Compound; Symmetry; Theory; Volume [Å³/atom]
rhombohedral ordered Cd0.75Hg0.25Se; R3m, no. 160; r²SCAN; 29.0